DFT results

## tantalum arsenide (space group I4₁md, No. 109), sheared by +1.8% between the [110] and [001] axes
DFT (PBEsol) results
strain energy: 1.490 meV per atom
τ: 1.541 GPa

## Ti₆MnCo (space group Cmmm, No. 65)
r2SCAN meta-GGA results
density of states within about 0.4 eV of the Fermi energy: 1.146 states/eV per atom
configurational energy (I4/mmm ordering taken as zero): -4.558 meV per atom